DFT results

pristine Cu(100), surface Cu atom (bonded to 8 Cu, and to N of the adsorbate; 0.1 Å above the adsorbate-free surface's top heavy atom) beside reacted N2O (split into N2 (on Cu) and O (on Cu)), coverage = 0.99/nm2 by RPBE ΔSCF on r2SCAN+rVV10 geometries (remark: other products may be lower) => binding energy of the Cu 2p3/2 photoemission line (zero at the Fermi level, calibrated using one measured line) 932.82 eV, Cu 2p3/2 binding energy shift relative to the substrate peak 0.01 eV